First-principles data

Compound & Case & Method & Remark & ³⁵Cl principal hyperfine coupling constant of smallest magnitude [MHz] & ³⁵Cl principal hyperfine coupling constant of intermediate magnitude [MHz] & ³⁵Cl principal hyperfine coupling constant of largest magnitude [MHz] \\
\hline
m-zirconium dioxide & La-Cl pair (La_Zr–Cl_O), charge -1, spin 1/2, on the O site with 3 Zr at a mean 2.09 Å, about C1 symmetry, nucleus: Cl with 2 Zr at 2.46 to 2.49 Å, 2 O at 2.60 to 2.67 Å and 1 La at 2.78 Å, part of the defect, 2.49 Å from the atom with the most spin & DFT-HSE06 & the isotropic part lacks core polarization; in a test radical the isotropic part was over 25% off the all-electron value & -1.91 & -2.45 & -3.33 \\
4H-silicon carbide & Ti-Cl pair (Ti_Si–Cl_C), 4H polytype, charge +2, spin 1/2, on the quasi-cubic site of C and the quasi-cubic site of Si, about Cs symmetry, nucleus: Cl with 3 Si at 2.28 to 2.31 Å and 1 Ti at 2.42 Å, part of the defect, 2.42 Å from the atom with the most spin & DFT-HSE06 & rough, as it's sensitive to the k-mesh; the isotropic part lacks core polarization; in a test radical the isotropic part was over 25% off the all-electron value & -6.83 & -7.15 & -8.21 \\